DFT results

C9H17NO6 (P21); r2SCAN+rVV10; stiffness coefficient c11 32.1 GPa; stiffness coefficient c12 13.5 GPa; stiffness coefficient c13 25.7 GPa; stiffness coefficient c22 31.9 GPa; stiffness coefficient c23 9.7 GPa; stiffness coefficient c33 47.5 GPa
CsMg₄SbAs₂ (P4/mmm); r2SCAN+rVV10; m_e* (∥ ab) 0.29 m_e; electron effective mass along c 0.41 m_e
RhAl₇ (Fm3̄m); DFT-r2SCAN; reflectance at a wavelength of 450 nm 74 %; reflectance at a wavelength of 550 nm 70 %; reflectance at a wavelength of 633 nm 71 %; reflectance at a wavelength of 650 nm 72 %
CuNiO₂ (P6₃/mmc); r2SCAN+U; free-carrier plasma frequency 3.10 eV; RMS Fermi velocity 3.19 ×10⁵ m/s; ρ_0 × λ 17.2 ×10⁻¹⁶ Ω m²; smallest intraband plasma frequency 2.91 eV; ħω_p (max) 3.19 eV; electrical resistivity times electron mean free path (ρ·λ) for transport along the best axis 16.0 ×10⁻¹⁶ Ω m²
Pu2MnH6 (Fm-3m); DFT-r2SCAN; saturation magnetisation μ_0M_s 1.42 T; spin polarization at E_F 100 %
Hf₃Pd₁₂Ga (P4/mmm); DFT-r2SCAN; absorptive part of the interband relative permittivity at 0.5 eV 21; absorptive part of the interband relative permittivity at 0.75 eV 20; absorptive part of the interband relative permittivity at 1 eV 14; absorptive part of the interband relative permittivity at 1.25 eV 16; absorptive part of the interband relative permittivity at 1.5 eV 23; absorptive part of the interband relative permittivity at 2 eV 31
Ba₂GaSn₃ (Cm); DFT-r2SCAN; absorption cross section per particle volume (C_abs/V) for a small sphere immersed in water, 400 to 700 nm 11 μm²/μm³; absorption cross section per particle volume (C_abs/V) for a small sphere immersed in water, 700 to 1350 nm 4.8 μm²/μm³
Sc₃PtAl₃Sn₂ (P6̄2m); DFT-r2SCAN; Pt–Al nearest-neighbor distance 2.61 Å; Al–Sn nearest-neighbor distance 2.78 Å; Sc–Pt nearest-neighbor distance 2.78 Å
AcV₃(BO₃)₄ (R3); r2SCAN+U; E_hull 28 meV atom⁻¹; density ρ 4.86 g/cm³; formation energy E_f calculated with spin–orbit coupling (SOC) -2.813 eV per atom
HfTa₂Sb (Cmcm); DFT-r2SCAN; unscreened intraband plasma energy 3.25 eV; minimum Drude plasma frequency over polarization directions 1.68 eV; position of the lowest plasmon resonance 19.72 eV; solar-weighted absorptance of an optically thick sample 45 %; T_lum (film thickness 10 nm) 26 %; width of the hyperbolic frequency range 0.00 eV
Mo₂O₅ (Pmmn); DFT-HSE06; computed smallest direct band-gap energy E_g,dir 1.78 eV
Y2InSe (Cmcm); r2SCAN+rVV10; absorptive part of the interband relative permittivity at 0.5 eV 37; absorptive part of the interband relative permittivity at 0.75 eV 34; absorptive part of the interband relative permittivity at 1 eV 26; absorptive part of the interband relative permittivity at 1.25 eV 19; absorptive part of the interband relative permittivity at 1.5 eV 11; absorptive part of the interband relative permittivity at 2 eV 9.6
GdRhSi (Pnma); DFT-r2SCAN; Gd 5d contribution to N(E_F) in states per eV per Gd atom 0.52; Gd 4f contribution to N(E_F) in states per eV per Gd atom 0.028; Rh 4d contribution to N(E_F) in states per eV per Rh atom 0.37; Si 3p contribution to N(E_F) in states per eV per Si atom 0.32
Al₂O₃ (Cmc2₁); DFT-r2SCAN; hole effective mass along [100] 3.4 m_e; hole effective mass along [010] 5.8 m_e; hole effective mass along c 8.5 m_e
AgTeO4 (Pca21); DFT-r2SCAN; E_hull 15 meV atom⁻¹; cohesive energy 3.46 eV per atom; density ρ 6.80 g/cm³; formation energy E_f calculated with spin–orbit coupling (SOC) -0.698 eV per atom
Y₆CoRh₅ (Cmmm); DFT-r2SCAN; Co atomic magnetic moment μ(Co) 1.50 μ_B
SrVO₃ (Cmcm); r2SCAN+U; E_hull 67 meV atom⁻¹; density ρ 3.39 g/cm³
Rb₂HI (R3̄m); r2SCAN + spin-orbit coupling; valence-band spin-splitting energy 0.00 meV; valence-band spin-splitting coefficient α 0.00 eV Å; spin-splitting energy ΔE (CB) 0.00 meV; spin-splitting parameter α of the conduction band 0.00 eV Å
RbAgPuSeS₂ (P2₁/m); r2SCAN+rVV10; Ag–S nearest-neighbor distance 2.53 Å; Ag–Se nearest-neighbor distance 2.69 Å; Pu–S nearest-neighbor distance 2.71 Å; Rb–S nearest-neighbor distance 3.35 Å
Sr₂Bi₄Ti₅O₁₈ (P1); DFT-r2SCAN; bismuth 6s occupation number per atom 1.8; occupied Bi 6s band centre relative to the VBM -8.11 eV; bismuth 6p occupation number per atom 1.3; occupied Bi 6p band centre relative to the VBM -3.58 eV; titanium 3d occupation number per atom 2.0; occupied Ti 3d band centre relative to the VBM -3.19 eV
LaF₃ (Pmmn); DFT-r2SCAN; average Bader volume per La atom 16.8 Å3; average Bader volume per F atom 11.3 Å3
SrIrO₄ (Pbcm); DFT-r2SCAN; largest spin magnetic moment in an atom-centered sphere 0.85 μ_B; min E(other magnetic orders) − min E(altermagnetic orders) -18 meV per magnetic atom
CaSc₄O₆ (Cmcm); DFT-r2SCAN (remark: metallic, and in good metals electrons carry most of the heat); Pugh ratio (K/G) 1.95; longitudinal acoustic velocity 8.15 km/s; transverse sound velocity 4.50 km/s; mean sound velocity v_m 5.02 km/s; Debye temperature 660 K; minimum phonon thermal conductivity 1.9 W/mK
Sr₂Cu₄SnSb₃ (P4̄m2); DFT-r2SCAN; average Bader volume per Sr atom 19.4 Å3; average Bader volume per Cu atom 16.9 Å3; average Bader volume per Sn atom 26.1 Å3; average Bader volume per Sb atom 30.0 Å3